DFT results

With r2SCAN+rVV10, we obtain for orthorhombic Zn<sub>2</sub>(OH)<sub>3</sub>Cl in Pnma a ρ<sub>calc</sub> of 3.72 g/cm^3, a formation energy ΔE<sub>cp</sub> relative to the most competing phases of -11 meV atom⁻¹ and a cohesive energy of 3.60 eV per atom. Calculations on rhombohedral Pd<sub>3</sub>S<sub>8</sub> in R-3 with r2SCAN yield a net spin moment of 0.0 μ_B/atom.